Calculated properties

formula  system  theory  remark  ¹⁷O C_Q [MHz]
amorphous InGaZnO4 of low density (4.75 g/cm³)  O atom (bonded to 2 Ga and 1 Zn; 3.16 Å from the defect) at interstitial H (charge +1; as a hydroxyl; nearest metals Ga at 2.4 Å, Ga at 2.6 Å, Zn at 2.7 Å, Zn at 2.9 Å and In at 3.2 Å)  HSE06 on r2SCAN geometries  such values missed their lab check; a learned potential made the glass  5.33